Simulation summary

According to r2SCAN, a Ga atom (bonded to 4 O; 2.06 Å from the defect) at an O vacancy holding one H (charge +1; as H on metal; the missing O was bonded to 1 In and 2 Ga; nearest metals Ga at 1.9 Å, Ga at 2.1 Å, In at 2.2 Å, Ga at 3.6 Å and Ga at 3.6 Å) in amorphous In-Ga oxide (In:Ga = 1:5) (remark: such values missed their lab check; a learned potential made the glass; the sign means little, as η is near 1) has a ⁷¹Ga quadrupolar coupling constant C_Q of -23.1 MHz and an electric field gradient asymmetry parameter of 0.96.